Simulation summary

At the HSE06 level, an antimony-for-titanium substitution (SbTi) in a sheet of HfS₈Ti₂Zr (1 out of 6) shows a calculated largest Eg near the Fermi energy of 0.542 eV and a calculated occupied-unoccupied gap of 0.000 eV.
According to HSE06, a neutral hydrogen vacancy defect (VH) in Ca₅HP₃ (space group P6₃/mcm) (36-atom simulation cell) has a calculated largest Eg near the Fermi energy of 1.049 eV, a calculated occupied-unoccupied gap of 1.049 eV, a net spin magnetic moment per cell of 1 μ_B and a largest local magnetic moment (spin contribution) of 0.032 μ_B.
At the PBEsol level, the Al₃Ca₂Rh (101̄0) surface (space group P6₃/mmc) (9.6 Å thick) shows an E_vac − EF of 2.98 eV.
At the v2-sregTM level, Sn substituting for Re in ReSTe (space group F-43m) (1 in 16) (remark: doubtful: the moment doesn't fit the electron count, so bands are partly filled on this k-mesh) shows a net spin magnetic moment per cell of 1.762 μ_B and a largest local magnetic moment (spin contribution) of 0.493 μ_B.
According to HISS, the (010) surface of LaYO4 (space group Cm) (7.9 Å film) has a calculated Eg of 4.79 eV.
At the PBEsol level, the BaBr₂HgO₂Pb (010) surface (space group Cm) (8.2 Å thick) shows a VBM depth below vacuum of 5.41 eV.
At the MACE-MPA-0 (machine-learned potential) level, Pt₂Si₃Ta (space group Pmc2₁) shows an atomic volume of 15.3 Å³ per atom.
According to r²SCAN+rVV10, neutral antisite aluminum on the calcium sublattice (AlCa) in AgAl₆Ca (space group P4/mmm) (32-atom simulation cell, with respect to the elemental phases) (remark: doubtful: it includes the strain energy of another functional's geometry) has a defect formation enthalpy ΔHf of 2.92 eV.
According to PET-OMat-S (machine-learned potential), the MoRh₂Ti₃ (101̄0) surface (space group P3̄m1) (11.3 Å thick) has a surface energy per unit area of 2.34 J/m2.
According to r²SCAN+SOC, pyrochlore Ir₂La₂O₇ has a density of electronic states g(E) within roughly 0.4 eV on either side of the Fermi level of 0.381 states/eV per atom.
According to LDA, the MgPb₃S₂Se₂ (101̄0) surface (space group R3̄m) (3.6 Å thick) has a CBM depth below vacuum of 4.50 eV.
At the HSE06 level, Al₂As₄In₃P (space group Imm2) shows a calculated Eg of 1.39 eV.
At the r2SCAN level, the CoLaNiP₂ (100) surface (space group I4̄m2) (7.6 Å thick) shows a nearest-neighbor distance averaged over all atoms of 2.360 Å, a film thickness (nucleus to nucleus) of 5.978 Å and a min. internuclear distance of 2.135 Å.
According to GAM, the CoFeSb₂Ti₂ (110) surface (space group I4̄2d) (4.1 Å thick) (remark: doubtful) has a density of electronic states g(E) within roughly 0.2 eV on either side of the Fermi level of 0.484 states/eV per atom, an electron spin polarization in an energy window around EF of -60.64 % and a largest local magnetic moment (spin contribution) of 1.523 μ_B.
At the MS1 level, a gold-for-arsenic substitution (AuAs) (6-fold site) in alpha-arsenic(III) telluride (space group C2/m) (1 out of 12) (remark: doubtful: it includes the strain energy of another functional's geometry) shows a substitution energy E_sub of 0.42 eV.
According to HSE06, the (112̄0) surface plane of KCrO₂ (potassium chromite) (space group P6₃/mmc) (7.6 Å thick) (remark: not the ground state) has a magnetic moment per atom of 0.75 μB per atom.
According to rev-vdW-DF2, an antimony-for-selenium substitution (SbSe) (site 5 of 8) in Pt₅Se₈Te₂ (space group P3m1) (1 out of 24) has a density of electronic states g(E) within roughly 0.4 eV on either side of the Fermi level of 0.316 states/eV per atom.
According to r2SCAN, the BrEu₂P (101̄0) surface (space group R3̄m) (6.1 Å thick) has an E_vac − EF of 2.96 eV.
According to PBEsol, Ca5Zn4Ge (space group P4/mmm) has a density of electronic states g(E) within roughly 0.2 eV on either side of the Fermi level of 0.652 states/eV per atom.
At the r2SCAN level, the (001) surface of Mg5Rh4Ga2 (space group P-1) (7.5 Å film) shows an E_vac − EF of 3.90 eV.
At the PET-MAD-S 1.6 (machine-learned potential) level, AsAuN₂V₄ (space group P6̄m2) (remark: without LO-TO splitting) shows a highest phonon wavenumber at q = 0 (without LO–TO splitting) of 587 cm-1.
According to r2SCAN, a vanadium-for-tin substitution in NbS₂Se₂Sn (space group P3̄m1) (1 out of 4) has a density of electronic states g(E) within roughly 0.4 eV on either side of the Fermi level of 0.361 states/eV per atom and a largest local magnetic moment (spin contribution) of 1.590 μ_B.
According to r²SCAN+rVV10, a neutral Zn vacancy in ZnCrPO5 (space group P-1) (32-atom cell) has a calculated largest Eg near the Fermi energy of 1.545 eV and a calculated occupied-unoccupied gap of 0.159 eV.
According to vdW-DF-C09, Y substituting for Sr (16-fold site) in Sr5Ga9 (space group R-3m) (1 in 10) (remark: doubtful: it includes the strain energy of another functional's geometry) has a substitution energy E_sub of -0.10 eV.
According to PBEsol+DMFT, neutral antisite iron on the lead sublattice (FePb) in FeO₆PbSr₂ (space group P2₁/c) (40-atom simulation cell) (remark: not the ground state) has a largest paramagnetic-state d-shell local moment at long times of 4.069 μ_B and a maximum instantaneous local moment of a d shell of 4.183 μ_B.
At the r²SCAN+SOC level, I substituting for Te in Sc7Te (space group Cmcm) (1 in 4) shows a density of electronic states g(E) within roughly 0.4 eV on either side of the Fermi level of 1.181 states/eV per atom.
At the vdW-DF-cx level, the Pd₈SbZn₂ (110) surface (space group C2/m) (7.7 Å thick) (remark: doubtful: it includes the strain energy of another functional's geometry) shows a surface energy per unit area of 1.91 J/m2.
At the HSE06+D3(BJ) level, ClNb₂S₆Se₅Sn₄ (space group Cm) (close dopant pair) (remark: doubtful: the average over energy may be far from the value at the Fermi level itself, and can even change the other way) shows a density of electronic states g(E) within roughly 0.4 eV on either side of the Fermi level of 0.081 states/eV per atom.
At the AM05 level, AuBa₂BrS₂ (space group R3̄m) shows a calculated Eg of 2.50 eV.
At the HSE06 level, NaLiNiO2 (space group P3m1) shows a magnetic moment per atom of 0.40 μB per atom.
At the r2SCAN level, a copper-for-palladium substitution (CuPd) in Ba₄P₂Pd (space group I4̄2d) (1 out of 4) (remark: doubtful) shows a substitution energy E_sub of 1.47 eV.
According to r2SCAN, a (100) film of CuBiO3 (about 10 Å thick (on the ordered crystal's own axes)) has an E_vac − EF of 5.68 eV.